AsB₂Bi [P4̄m2, No. 115] by PBEsol -> bulk modulus B 107 GPa
As2Sb2S3 [R-3m] by rVV10 -> bulk modulus B 41 GPa